DFT results

Calculations on MgPtZn in Amm2, no. 38 with PET-MAD-S 1.6 (machine-learned potential) yield an average volume per atom of 15.2 A^3/atom.

Calculations on NiCuAl in Cmcm, no. 63 (under biaxial strain of -2.4% in the (010) plane) with DFT-PBEsol yield an electronic density of states near the Fermi level (within about 0.2 eV) of 0.282 states/eV per atom, an energy relative to the unstrained structure of 13.83 meV per atom and a direction-averaged in-plane stress σip (positive for tension) of -8.358 GPa.